1. InB2As3 (space group P3m1): PBEsol cell volume per atom 17.7 Å^3/atom
2. rhombohedral Nb₃Zr₂N₅ (space group R-3m, rhombohedral): LDA N(E) within ~0.2 eV of E_F 0.420 states/eV per atom
3. orthorhombic W₃Mo₄ (space group Fmmm, orthorhombic), (001) in-plane biaxial strain of +1.6%: revTPSS N(E) within ~0.2 eV of E_F 0.552 states/eV per atom
4. Na2PtO2 (space group Immm), +0.5% uniaxial strain along [001]: r²SCAN static k value 8.2
5. SiGe (space group R-3m): optB88-vdW average electron effective mass 0.04 m_0
6. GaN (space group P-6m2): MACE-MPA-0 (machine-learned potential) E − E_WZ 815.8 meV per atom
7. monoclinic Hf₅SnN₆ (space group C2/m, monoclinic), (010)-plane biaxial strain: +2.4%, cell clamped out of plane: MACE-MPA-0 (machine-learned potential) strain energy 15.03 meV per atom, mean biaxial stress (tension positive) 8.041 GPa
8. cubic FeNi (space group Pm-3m, cubic): r²SCAN (remark: doubtful: it includes the strain energy of another functional's geometry) formation enthalpy 0.05 eV/atom